First-principles data

clean Ru(0001) vs. amorphous HfO2 with 6.7 OH/nm², initial uptake of bis(ethylcyclopentadienyl)ruthenium after the inhibitor 3-hexyne (100 Pa; a layer with a one-molecule gap in each cell wherever it stays), precursor at 10 Pa; transition-state theory on optB88-vdW//r²SCAN+rVV10 (no better than guessing on published processes) (remark: r2SCAN+rVV10 missed its lab check on sticking probabilities; first steps on ideal surfaces, not a film's selectivity; one patch of a glass that a learned potential made; the limits are for a further step that takes 1 s or no time; this approach missed its lab check on selectivity; uptake on Ru(0001) is rough); lower limit of log10 of the uptake-rate ratio Ru(0001)/HfO2 at 150 °C -5.5; lower limit of log10 of the uptake-rate ratio Ru(0001)/HfO2 at 250 °C -5.5; maximum log10 ratio of uptake rates, Ru(0001) over HfO2, at 150 °C (upper bound) 7.4; maximum log10 ratio of uptake rates, Ru(0001) over HfO2, at 250 °C (upper bound) 5.2
H-covered Si(001)-2×1, reaction SnH4(g) + H* → SnH3* + H2(g) (exchange with a surface group; the two bonds swap partners) at a surface Ge atom next to Si, 2.36 nm² cell; transition-state theory on ωB97M-V//r²SCAN+rVV10 (remark: not checked against measurements); log10(k/s⁻¹) from the adsorbed state at 800 °C 2.0
third activated complex formed as the NH2O⁻ ion breaks the Si–N bond of Si(NH2)3-NH2 (a cluster mimicking silicon nitride) in aqueous solution, 3 further explicit waters, etchant at 1 mol/L, associative path; at this point: Si-N breaks; B3LYP-D4/C-PCM; Si–N_LG distance (LG: leaving group) 2.768 Å; modulus of the imaginary frequency ω_i 104 cm^-1
amorphous In-Ga-Zn oxide (In:Ga:Zn = 4:1:1), O atom (bonded to 2 In and 2 Ga; 3.64 Å from the defect) at interstitial H (charge -1; as H on metal; nearest metals Zn at 1.6 Å, In at 1.8 Å, In at 3.0 Å, Ga at 3.2 Å and In at 3.2 Å); LAK on r²SCAN geometries (remark: such values missed their lab check; a learned potential made the glass; usually not the lowest form at this charge); ¹⁷O quadrupole coupling constant (C_Q) -2.37 MHz
a vacancy of O at the 180° domain wall on (100) in polar orthorhombic (Pca21) HfO2, with the tetragonal pattern kept and the polar layers in register, charge +2, defect at (0.25, 0.75, 0.25) of the non-polar parent's cell, 3-fold O site, one defect per 51 Å² of wall; r²SCAN on r²SCAN+rVV10 geometries (remark: not checked against measurements; the defect changes its form as the wall passes; uncorrected for its images' field, which can attract the wall); abs(ΔE) between the two domains 0.008 eV
Ta-substituted orthorhombic Pca2_1 ZrO2 (Ta on 12.5% of cation sites) compensated by vacancies on 3.12% of cation sites, stress-free, one quasi-random Zr27Ta4O64 cell, lowest unconstrained path found for polarization reversal in 32 formula units; r²SCAN+rVV10 (remark: not checked against measurements); barrier height for polarization switching 29.6 meV per formula unit
rutile SnO2 (P4_2/mnm), phosphorus interstitial; HSE (remark: a lower state may be missing; this method missed its lab check); max. stable charge state q 5 e; lowest value of q among the stable charge states 0.00 e
dried a-SiO2 with strained, exposed Si atoms and 1.4 free OH groups per nm², C atom (in CO; bonded to O, and to O and Si of the surface) of reacted CO (inserted into a surface Si-O bond), coverage 0.69 per nm²; r²SCAN+rVV10 (remark: one small patch, and a learned potential made the glass; the surface is metastable, as it has a lower form; other products may be lower); internuclear distance of the carbon-oxygen bond 1.19 Å; bond length between adsorbate C and surface O 1.40 Å; bond length between adsorbate C and surface Si 1.91 Å; height h above the top non-H atom of the adsorbate-free slab -0.7 Å